Calculated properties

LiRh (P-6m2)
functional: SevenNet-l3i5 (machine-learned potential)
lowest optical phonon at the zone centre (negative if imaginary): 131.0 cm⁻¹

Cu6SbAsSe8 (Amm2), under biaxial strain of +0.75% in the (001) plane
functional: PET-OMat-S (machine-learned potential)
energy relative to the unstrained cell: 0.442 meV/atom
mean in-plane stress, positive in tension: 0.436 GPa

VNiSi (F-43m)
functional: PBE
net moment: 0.3 μB per atom

SnSiO4 (Cmmm)
functional: GW (G0W0@PBE)
calculated band gap: 4.2 eV

NbMoNi6 (P-6m2)
functional: SevenNet-0 (machine-learned potential)
shear modulus (Hill average): 56.41 GPa
Young's modulus (Hill average): 155.3 GPa
elastic constant C11: 296.6 GPa
elastic constant C12: 184.7 GPa
elastic constant C13: 155.3 GPa
elastic constant C33: 306.4 GPa

2H-silicon carbide, under biaxial strain of -0.8% in the (10-10) plane
functional: PBE
hole mass (harmonic mean over directions): 0.723 m_e
observed: unstrained SiC (4H, P63mc): hole mass = 1 m_e (300 K)

InGaTe2, sheet
functional: PBE
mean in-plane Young's modulus of the sheet: 44.58 N/m

Rb2K3Cl5 (C2/m)
functional: PBEsol
shortest distance from Rb to its first shell of neighbours: 3.273 Å
longest distance from Rb to its first shell of neighbours: 3.353 Å

ZrTiPd2Sn2 (P-4m2)
functional: PBEsol
calculated band gap: 0.5 eV

TiGeO4 (Cmmm), (100)-plane biaxial strain: +2%, cell clamped out of plane
functional: B3LYP
calculated smallest direct gap: 2.892 eV

fluorite-type strontium fluoride, under biaxial strain of +2% in the (110) plane
functional: PBEsol
density: 4.252 g/cm³
mean distance to the nearest neighbour: 2.497 Å
shortest distance from F to its first shell of neighbours: 2.497 Å
longest distance from F to its first shell of neighbours: 2.537 Å
strain normal to the (110) plane: -1.675 %
observed: unstrained SrF2 (cubic, Fm-3m): density = 4.277 g/cm³ (single crystal, 300 K)

PdIn2Zn (Pmm2), on the lattice of PdCd2Zn
functional: revPBE
density of states within about 0.2 eV of the Fermi level: 0.330 states/eV per atom
mean Fermi velocity: 7.590 10⁵ m/s